First-principles data

According to HSE06 on r²SCAN geometries, a single interstitial Co atom in a-HfO2 (total charge +2, E_F halfway between the band edges, sample mean over cells with the metal at each cell's lowest-energy site) (remark: not checked against measurements; a learned potential made the glass) has a solution energy (atomic Co reference) of -3.67 eV.
According to RPBE on r²SCAN geometries, a Hf_Al center in copper dialuminide [I4/mcm, #140] (remark: not checked against measurements) has a Hf impurity formation energy, referenced to bulk Hf and bulk Al of -0.33 eV.
At the r²SCAN+rVV10 level, one H2O molecule in porous OSG low-k dielectric (SiCOH) with Si:CH3 = 3:2 (represented by Si27C18O45H54) (most favorable site in one cell, center to nearest glass atom 2.69 Å before insertion, shortest contact after insertion 1.99 Å for H–O) (remark: not checked against measurements; the glass is a bond-switching model) shows an incorporation energy relative to the isolated gas species (negative if bound) of -0.44 eV and a ZPE correction to E_sol of 0.08 eV.
According to rev-vdW-DF2 on r²SCAN+rVV10 geometries, one CO2 molecule in hydrogenated amorphous silicon carbide (a-SiC:H, 42 at.% H, Si40C44H60 cell) (most favorable site in one cell, center to nearest glass atom 2.49 Å before insertion, shortest contact after insertion 2.32 Å for O–H) (remark: not checked against measurements; the glass is a bond-switching model; for the intact gas, which may also react with the glass) has an incorporation energy relative to the isolated gas species (negative if bound) of -0.28 eV.
According to RPBE on r²SCAN geometries, Au on Hf's site in HfN [Fm-3m] (rich limits set by the pure elements or spontaneous vacancies, ignoring other compounds) (remark: not checked against measurements) has a heat of solution of bulk gold at the Hf-rich limit of 5.12 eV and a heat of solution of bulk gold at the N-rich limit of 4.36 eV.
At the r²SCAN+rVV10 on rescaled r²SCAN geometries level, a Cl_i center in scandium trialuminide [Pm-3m, #221] (energetically most favorable site, gaseous Cl2 as the Cl reservoir) (remark: not checked against measurements) shows a dissolution energy neglecting zero-point vibrations of 3.21 eV and a dissolution energy with r2SCAN zero-point correction of 3.23 eV.
At the DFT-r2SCAN level, an extra Y atom in hydrogenated amorphous silicon nitride (SiN:H) with 20% H (charge +1, Fermi level at mid-gap, mean over cells' lowest sites) (remark: not checked against measurements; the glass is a bond-switching model) shows a formation energy in the Y-rich limit (bulk Y reference) of -2.21 eV and a solution energy (atomic Y reference) of -6.32 eV.
According to RPBE on rescaled r²SCAN geometries, a Cl_i center in AlOs [Pm-3m, #221] (lowest-energy site, Cl coordinated by 2 Al and 4 Os, relative to gas-phase Cl2) (remark: not checked against measurements) has a dissolution energy neglecting zero-point vibrations of 6.18 eV and a dissolution energy with r2SCAN zero-point correction of 6.23 eV.
At the r²SCAN+rVV10 level, one He atom in Zr2Al2O7 (amorphous) (most favorable site in one cell, center to nearest glass atom 2.55 Å before insertion, shortest contact after insertion 2.57 Å for He–O) (remark: not checked against measurements; a learned potential made the glass) shows an incorporation energy relative to the isolated gas species (negative if bound) of 0.11 eV and a ZPE correction to E_sol of 0.05 eV.
According to RPBE on r²SCAN geometries, a Mo_i center in niobium nitride [P-6m2, #187] (remark: not checked against measurements) has a Mo defect formation energy (reference: elemental bulk Mo) of 11.05 eV.
According to r²SCAN+rVV10, one H2O molecule in SiBCN glass (H atomic fraction 8%, model stoichiometry Si28B24N54C8H10) (most favorable site in one cell, center to nearest glass atom 2.12 Å before insertion, shortest contact after insertion 1.86 Å for O–Si) (remark: not checked against measurements; the glass is a bond-switching model; for the intact gas, which may also react with the glass) has an incorporation energy relative to the isolated gas species (negative if bound) of -0.98 eV and a ZPE correction to E_sol of 0.11 eV.
According to r²SCAN+rVV10, one CO2 molecule in hydrogenated a-SiCN containing 39 atom % H (Si36N22C28H54 supercell) (most favorable site in one cell, center to nearest glass atom 2.13 Å before insertion, shortest contact after insertion 2.25 Å for C–H) (remark: not checked against measurements; the glass is a bond-switching model; for the intact gas, which may also react with the glass) has an incorporation energy relative to the isolated gas species (negative if bound) of -0.39 eV and a ZPE correction to E_sol of 0.03 eV.